Simulation summary

We ran rev-vdW-DF2 on C₆H₆ adsorbed on the W (110) facet (remark: this method missed its lab check on binding energies) and found that its G_ads (harmonic), 10 Pa, 200 °C is -1.35 eV, its G_ads (harmonic), 10 Pa, 300 °C is -1.09 eV and its G_ads (harmonic), 10 Pa, 400 °C is -0.84 eV.
We ran RPBE//rev-vdW-DF2 on MoOF4 adsorbed on Mo(111) (remark: the same calculation in rev-vdW-DF2 missed its lab check on binding energies; some starts fell apart, so it may be short-lived) and found that its G_ads (harmonic), 10 Pa, 200 °C is -1.82 eV, its G_ads (harmonic), 10 Pa, 300 °C is -1.54 eV and its G_ads (harmonic), 10 Pa, 400 °C is -1.26 eV.
When Al(N(CH3)2)2Cl adsorbed on Al-terminated θ-CuAl2(001) is calculated with optB88-vdW//rev-vdW-DF2 (remark: the same calculation in rev-vdW-DF2 missed its lab check on binding energies), the G_ads (harmonic), 10 Pa, 200 °C is -1.29 eV, the G_ads (harmonic), 10 Pa, 300 °C is -0.97 eV and the G_ads (harmonic), 10 Pa, 400 °C is -0.65 eV.
When CH₃CHO adsorbed on the Cu (111) facet is calculated with rev-vdW-DF2 (remark: this method missed its lab check on binding energies), the G_ads (harmonic), 10 Pa, 200 °C is 0.79 eV, the G_ads (harmonic), 10 Pa, 300 °C is 1.01 eV and the G_ads (harmonic), 10 Pa, 400 °C is 1.23 eV.
When HCN adsorbed on Co/Si-terminated CoSi(100) is calculated with r2SCAN+rVV10//rev-vdW-DF2 (remark: the same calculation in rev-vdW-DF2 missed its lab check on binding energies; the slab's lower magnetic state isn't used), the G_ads (harmonic), 10 Pa, 200 °C is -0.27 eV, the G_ads (harmonic), 10 Pa, 300 °C is -0.02 eV and the G_ads (harmonic), 10 Pa, 400 °C is 0.22 eV.
We ran optB88-vdW//rev-vdW-DF2 on adsorbed CO on silicon-terminated MoSi₂(101̄1) (hexagonal polymorph) (remark: the same calculation in rev-vdW-DF2 missed its lab check on binding energies) and found that its G_ads (harmonic), 10 Pa, 200 °C is -0.17 eV, its G_ads (harmonic), 10 Pa, 300 °C is 0.06 eV and its G_ads (harmonic), 10 Pa, 400 °C is 0.29 eV.
We ran r2SCAN+rVV10//rev-vdW-DF2 on Al(CH₃CH(CH₂)CH₃)2Cp/RhAl(110) (Al/Rh termination) (remark: the same calculation in rev-vdW-DF2 missed its lab check on binding energies; some starts fell apart, so it may be short-lived) and found that its G_ads (harmonic), 10 Pa, 200 °C is -1.43 eV, its G_ads (harmonic), 10 Pa, 300 °C is -1.10 eV and its G_ads (harmonic), 10 Pa, 400 °C is -0.77 eV.
We ran rev-vdW-DF2 on BH2OC(CH3)(CHC(CH3)(O)) adsorbed on Ru(10-15) (remark: this method missed its lab check on binding energies) and found that its G_ads (harmonic), 10 Pa, 200 °C is -1.76 eV, its G_ads (harmonic), 10 Pa, 300 °C is -1.45 eV and its G_ads (harmonic), 10 Pa, 400 °C is -1.14 eV.
When atomic F adsorbate on the TaSi₂(101̄2) surface with Si termination is calculated with RPBE//rev-vdW-DF2 (remark: the same calculation in rev-vdW-DF2 missed its lab check on binding energies), the G_ads (harmonic), 10 Pa, 200 °C is -3.69 eV, the G_ads (harmonic), 10 Pa, 300 °C is -3.49 eV and the G_ads (harmonic), 10 Pa, 400 °C is -3.28 eV.
When atomic Br adsorbed on Si/Ti-terminated C54-TiSi2(131) (axes a < b < c) is calculated with optB88-vdW//rev-vdW-DF2 (remark: the same calculation in rev-vdW-DF2 missed its lab check on binding energies), the G_ads (harmonic), 10 Pa, 200 °C is -2.84 eV, the G_ads (harmonic), 10 Pa, 300 °C is -2.64 eV and the G_ads (harmonic), 10 Pa, 400 °C is -2.44 eV.
When SiHCl₃ adsorbed on the Ni (111) facet is calculated with rev-vdW-DF2 (remark: this method missed its lab check on binding energies; some starts fell apart, so it may be short-lived), the G_ads (harmonic), 10 Pa, 200 °C is 0.76 eV, the G_ads (harmonic), 10 Pa, 300 °C is 0.99 eV and the G_ads (harmonic), 10 Pa, 400 °C is 1.22 eV.
When MoO₂Cl₂ on Si-terminated Mo₃Si(110) is calculated with rev-vdW-DF2 (remark: this method missed its lab check on binding energies), the G_ads (harmonic), 10 Pa, 200 °C is -1.51 eV, the G_ads (harmonic), 10 Pa, 300 °C is -1.22 eV and the G_ads (harmonic), 10 Pa, 400 °C is -0.93 eV.
When atomic F adsorbed on Ni-terminated δ-Ni2Si(100) (axes b < a < c) is calculated with r2SCAN+rVV10//rev-vdW-DF2 (remark: the same calculation in rev-vdW-DF2 missed its lab check on binding energies), the G_ads (harmonic), 10 Pa, 200 °C is -3.58 eV, the G_ads (harmonic), 10 Pa, 300 °C is -3.38 eV and the G_ads (harmonic), 10 Pa, 400 °C is -3.17 eV.
We ran optB88-vdW//rev-vdW-DF2 on SiBr3Cl adsorbed on Si-terminated TiSi(210) (axes b < c < a) (remark: the same calculation in rev-vdW-DF2 missed its lab check on binding energies) and found that its G_ads (harmonic), 10 Pa, 200 °C is 0.45 eV, its G_ads (harmonic), 10 Pa, 300 °C is 0.71 eV and its G_ads (harmonic), 10 Pa, 400 °C is 0.97 eV.
When SiH₃Cl adsorbed on NiSi(111) exposing both Ni and Si atoms is calculated with optB88-vdW//rev-vdW-DF2 (remark: the same calculation in rev-vdW-DF2 missed its lab check on binding energies), the G_ads (harmonic), 10 Pa, 200 °C is 0.66 eV, the G_ads (harmonic), 10 Pa, 300 °C is 0.87 eV and the G_ads (harmonic), 10 Pa, 400 °C is 1.07 eV.
We ran r2SCAN+rVV10//rev-vdW-DF2 on the iridium acetylacetonate complex Ir(acac)3 adsorbed on Ir(111) (acac: acetylacetonate) (remark: the same calculation in rev-vdW-DF2 missed its lab check on binding energies) and found that its G_ads (harmonic), 10 Pa, 200 °C is -1.28 eV, its G_ads (harmonic), 10 Pa, 300 °C is -0.90 eV and its G_ads (harmonic), 10 Pa, 400 °C is -0.51 eV.
We ran optB88-vdW//rev-vdW-DF2 on Hacac adsorbed on Si-terminated CoSi2(111) (Hacac: acetylacetone (enol)) (remark: the same calculation in rev-vdW-DF2 missed its lab check on binding energies) and found that its G_ads (harmonic), 10 Pa, 200 °C is 0.61 eV, its G_ads (harmonic), 10 Pa, 300 °C is 0.91 eV and its G_ads (harmonic), 10 Pa, 400 °C is 1.21 eV.
When SiI₂/RuSi(110) (CsCl-type, Ru/Si-terminated) is calculated with r2SCAN+rVV10//rev-vdW-DF2 (remark: the same calculation in rev-vdW-DF2 missed its lab check on binding energies; some starts fell apart, so it may be short-lived), the G_ads (harmonic), 10 Pa, 200 °C is -1.58 eV, the G_ads (harmonic), 10 Pa, 300 °C is -1.32 eV and the G_ads (harmonic), 10 Pa, 400 °C is -1.06 eV.
We ran optB88-vdW//rev-vdW-DF2 on the CH₃CH₂CH₃–ScSi(010) adsorption system (scandium/silicon surface termination, Miller indices in the c < a < b setting) (remark: the same calculation in rev-vdW-DF2 missed its lab check on binding energies; the program warned about an electronic state) and found that its G_ads (harmonic), 10 Pa, 200 °C is 0.62 eV, its G_ads (harmonic), 10 Pa, 300 °C is 0.85 eV and its G_ads (harmonic), 10 Pa, 400 °C is 1.09 eV.
We ran optB88-vdW//rev-vdW-DF2 on Al(CH3)3 adsorbed on Rh(211) (remark: the same calculation in rev-vdW-DF2 missed its lab check on binding energies; some starts fell apart, so it may be short-lived) and found that its G_ads (harmonic), 10 Pa, 200 °C is -0.83 eV, its G_ads (harmonic), 10 Pa, 300 °C is -0.53 eV and its G_ads (harmonic), 10 Pa, 400 °C is -0.25 eV.
We ran optB88-vdW//rev-vdW-DF2 on O₂ adsorbed on the Co (0001) facet (remark: the same calculation in rev-vdW-DF2 missed its lab check on binding energies; some starts fell apart, so it may be short-lived) and found that its G_ads (harmonic), 10 Pa, 200 °C is 0.26 eV, its G_ads (harmonic), 10 Pa, 300 °C is 0.49 eV and its G_ads (harmonic), 10 Pa, 400 °C is 0.72 eV.
When HCHO on Si-terminated Mo₅Si₃(110) is calculated with r2SCAN+rVV10//rev-vdW-DF2 (remark: the same calculation in rev-vdW-DF2 missed its lab check on binding energies), the G_ads (harmonic), 10 Pa, 200 °C is -0.74 eV, the G_ads (harmonic), 10 Pa, 300 °C is -0.47 eV and the G_ads (harmonic), 10 Pa, 400 °C is -0.20 eV.
When AlF₃ on Al-terminated Al₃Ta(110) is calculated with RPBE//rev-vdW-DF2 (remark: the same calculation in rev-vdW-DF2 missed its lab check on binding energies), the G_ads (harmonic), 10 Pa, 200 °C is -0.54 eV, the G_ads (harmonic), 10 Pa, 300 °C is -0.28 eV and the G_ads (harmonic), 10 Pa, 400 °C is -0.03 eV.
When CH₂NH adsorbed on HfN(100) exposing both Hf and N atoms is calculated with RPBE//rev-vdW-DF2 (remark: the same calculation in rev-vdW-DF2 missed its lab check on binding energies), the G_ads (harmonic), 10 Pa, 200 °C is -0.22 eV, the G_ads (harmonic), 10 Pa, 300 °C is 0.04 eV and the G_ads (harmonic), 10 Pa, 400 °C is 0.29 eV.
We ran rev-vdW-DF2 on Al(N(CH₃)₂)2Br* on Al-terminated Al₃Ti(110) (remark: this method missed its lab check on binding energies) and found that its G_ads (harmonic), 10 Pa, 200 °C is -1.28 eV, its G_ads (harmonic), 10 Pa, 300 °C is -0.96 eV and its G_ads (harmonic), 10 Pa, 400 °C is -0.64 eV.
When SiH2F2 adsorbed on Si-terminated PtSi(011) (axes b < a < c) is calculated with rev-vdW-DF2 (remark: this method missed its lab check on binding energies), the G_ads (harmonic), 10 Pa, 200 °C is 0.85 eV, the G_ads (harmonic), 10 Pa, 300 °C is 1.06 eV and the G_ads (harmonic), 10 Pa, 400 °C is 1.27 eV.
When cyclo[CH(SiCl3)CHCHCHCH] adsorbed on Si-terminated NbSi2(10-12) is calculated with r2SCAN+rVV10//rev-vdW-DF2 (remark: the same calculation in rev-vdW-DF2 missed its lab check on binding energies), the G_ads (harmonic), 10 Pa, 200 °C is -0.06 eV, the G_ads (harmonic), 10 Pa, 300 °C is 0.25 eV and the G_ads (harmonic), 10 Pa, 400 °C is 0.56 eV.
When AlCp adsorbed on Al/Sc-terminated Al3Sc(111) is calculated with rev-vdW-DF2 (remark: this method missed its lab check on binding energies), the G_ads (harmonic), 10 Pa, 200 °C is -0.51 eV, the G_ads (harmonic), 10 Pa, 300 °C is -0.27 eV and the G_ads (harmonic), 10 Pa, 400 °C is -0.04 eV.
We ran r2SCAN+rVV10//rev-vdW-DF2 on adsorbed IrCl(CO)₃ on the Si-terminated (011) facet of IrSi (axes chosen so that b < a < c) (remark: the same calculation in rev-vdW-DF2 missed its lab check on binding energies; some starts fell apart, so it may be short-lived) and found that its G_ads (harmonic), 10 Pa, 200 °C is -2.03 eV, its G_ads (harmonic), 10 Pa, 300 °C is -1.74 eV and its G_ads (harmonic), 10 Pa, 400 °C is -1.46 eV.
When TiF₄/γ-TiAl(110) (Al-terminated) is calculated with RPBE//rev-vdW-DF2 (remark: the same calculation in rev-vdW-DF2 missed its lab check on binding energies), the G_ads (harmonic), 10 Pa, 200 °C is -0.13 eV, the G_ads (harmonic), 10 Pa, 300 °C is 0.15 eV and the G_ads (harmonic), 10 Pa, 400 °C is 0.42 eV.
We ran r2SCAN+rVV10//rev-vdW-DF2 on SiHI₃ on Si-terminated NiSi₂(111) (remark: the same calculation in rev-vdW-DF2 missed its lab check on binding energies) and found that its G_ads (harmonic), 10 Pa, 200 °C is 0.66 eV, its G_ads (harmonic), 10 Pa, 300 °C is 0.93 eV and its G_ads (harmonic), 10 Pa, 400 °C is 1.20 eV.